phosphosilicate glass with one P to eight Si (modelled as Si32P4O74), reaction Si-O + HCl → Si-Cl + H-O of one molecule with one Si-O bond, at one 1.63 Å bond picked for a low transition state, with the attacked Si bonded to 4 O, and the leaving O to 2 Si at an angle of 137° to the bond, in the product
functional: r2SCAN+rVV10
remark: the glass is a bond-switching model
partial charge of the attacked silicon from Bader analysis: 3.19 e
partial charge (Bader) on the leaving O: -1.46 e
AIM charge on the chlorine atom from the reactant molecule: -0.75 e
QTAIM charge of the transferred H atom: 0.65 e

porous organosilicate glass (SiCOH) with a CH3:Si ratio of 2:3 (Si27C18O45H54 model), reaction Si-O + HF → Si-F + H-O of one molecule with one Si-O bond, in the transition state, for a 1.62 Å bond chosen as representative, where the Si under attack is bound to 3 O and 1 C and the departing O to 2 Si at 141° to the bond
functional: r2SCAN+rVV10
remark: the glass is a bond-switching model
partial charge of the attacked silicon from Bader analysis: 3.14 e
partial charge (Bader) on the leaving O: -1.55 e
AIM charge on the fluorine atom from the reactant molecule: -0.81 e
QTAIM charge of the transferred H atom: 0.68 e

a-SiCN:H with 39 at.% H (modeled as Si36N22C28H54), reaction Si-H + HCl → Si-Cl + H2 of one molecule with one Si-H bond, at one 1.5 Å bond picked for a low transition state, with the attacked Si bonded to 1 H, 2 N and 1 C, and the leaving H to 1 Si, at the transition state
functional: r2SCAN+rVV10
remark: the glass is a bond-switching model
partial charge of the attacked silicon from Bader analysis: 2.87 e
partial charge (Bader) on the leaving H: -0.16 e
AIM charge on the chlorine atom from the reactant molecule: -0.71 e
QTAIM charge of the transferred H atom: 0.12 e

hydrogenated amorphous silicon nitride (SiN:H) with 20% H (modelled as Si44N62H26), reaction Si-H + NH3 → Si-NH2 + H2 of one molecule with one Si-H bond, at one 1.48 Å bond picked as typical, with the attacked Si bonded to H at 1.48, N at 1.73, N at 1.74 and N at 1.81 Å, and the leaving H to 1 Si, in the product
functional: r2SCAN+rVV10
remark: the glass is a bond-switching model
partial charge of the attacked silicon from Bader analysis: 3.08 e
AIM charge on the nitrogen atom from the reactant molecule: -1.64 e

amorphous SiO2 with one OH group per six Si atoms (Si36O75H6 model), reaction Si-OH + HCl → Si-Cl + H2O of one molecule with one Si-OH bond, at one 1.62 Å bond picked for a low transition state, with the attacked Si bonded to 4 O, and the leaving O to 1 H and 1 Si at an angle of 118° to the bond, at the transition state
functional: r2SCAN+rVV10
remark: the glass is a bond-switching model; a higher saddle may lie on the way
partial charge of the attacked silicon from Bader analysis: 3.22 e
partial charge (Bader) on the leaving O: -1.44 e
AIM charge on the chlorine atom from the reactant molecule: -0.74 e
QTAIM charge of the transferred H atom: 0.67 e

a-SiO2 with a low mass density, reaction Si-O + HF → Si-F + H-O of one molecule with one Si-O bond, reacted configuration for one typical 1.61 Å bond, starting first shell of attacked Si: 4 O, of departing O: 2 Si, starting angle at O 146°
functional: r2SCAN+rVV10
remark: the glass is a bond-switching model; the attacked bond doesn't fully break
partial charge of the attacked silicon from Bader analysis: 3.28 e
partial charge (Bader) on the leaving O: -1.48 e
AIM charge on the fluorine atom from the reactant molecule: -0.85 e
QTAIM charge of the transferred H atom: 0.68 e

H-free amorphous silicon oxycarbide with 9 at.% C (Si42C10O64 model), reaction Si-C + H2O → Si-OH + H-C of one molecule with one Si-C bond, at one 1.87 Å bond picked as typical, with the attacked Si bonded to 2 O and 2 C, and the leaving C to 4 Si at angles of 101°, 105° and 127° to the bond, in the product
functional: r2SCAN+rVV10
remark: the glass is a bond-switching model
partial charge of the attacked silicon from Bader analysis: 3.10 e
partial charge (Bader) on the leaving C: -2.11 e
AIM charge on the oxygen atom from the reactant molecule: -1.50 e
QTAIM charge of the transferred H atom: 0.01 e

organosilicate glass (SiCOH) with CH2 as a quarter of its bridges (modelled as Si32C16O48H32), reaction Si-O + NH3 → Si-NH2 + H-O of one molecule with one Si-O bond, at one 1.62 Å bond picked for a low transition state, with the attacked Si bonded to 4 O, and the leaving O to 2 Si at an angle of 162° to the bond, with the molecule beside it, before it reacts
functional: r2SCAN+rVV10
remark: the glass is a bond-switching model
partial charge of the attacked silicon from Bader analysis: 3.27 e
partial charge (Bader) on the leaving O: -1.64 e
AIM charge on the nitrogen atom from the reactant molecule: -1.30 e
QTAIM charge of the transferred H atom: 0.43 e

a-SiC:H with 42 at.% H (modeled as Si40C44H60), reaction Si-CH3 + HCl → Si-Cl + CH4 of one molecule with one Si-CH3 bond, at one 1.87 Å bond picked for a low transition state, with the attacked Si bonded to 1 H and 3 C, and the leaving C to 3 H and 1 Si at angles of 107°, 112° and 114° to the bond, at the transition state
functional: r2SCAN+rVV10
remark: the glass is a bond-switching model
partial charge of the attacked silicon from Bader analysis: 2.58 e
partial charge (Bader) on the leaving C: -0.21 e
AIM charge on the chlorine atom from the reactant molecule: -0.79 e
QTAIM charge of the transferred H atom: 0.03 e

organosilicate glass (SiCOH) with one methyl group to each Si (modelled as Si22C22O33H66), reaction Si-CH3 + NH3 → Si-NH2 + CH4 of one molecule with one Si-CH3 bond, at one 1.83 Å bond picked as typical, with the attacked Si bonded to 3 O and 1 C, and the leaving C to 3 H and 1 Si at angles of 110°, 111° and 111° to the bond, before the molecule comes
functional: r2SCAN+rVV10
remark: the glass is a bond-switching model
partial charge of the attacked silicon from Bader analysis: 3.15 e
partial charge (Bader) on the leaving C: -0.80 e

amorphous SiOCN with 11% H (modelled as Si40O40N18C10H14), reaction Si-O + H2O → Si-OH + H-O of one molecule with one Si-O bond, at one 1.66 Å bond picked as typical, with the attacked Si bonded to 2 O, 1 N and 1 C, and the leaving O to 2 Si at an angle of 120° to the bond, before the molecule comes
functional: r2SCAN+rVV10
remark: the glass is a bond-switching model
partial charge of the attacked silicon from Bader analysis: 3.07 e
partial charge (Bader) on the leaving O: -1.63 e

non-crystalline Hf2Si2O5N2, reaction Si-O + H2O → Si-OH + H-O of one molecule with one Si-O bond, at one 1.7 Å bond picked as typical, with the attacked Si bonded to 3 O and 1 N, and the leaving O to 2 Si and 1 Hf at angles of 121° and 127° to the bond, before the molecule comes
functional: r2SCAN+rVV10
remark: a learned potential made the glass
partial charge of the attacked silicon from Bader analysis: 3.20 e
partial charge (Bader) on the leaving O: -1.63 e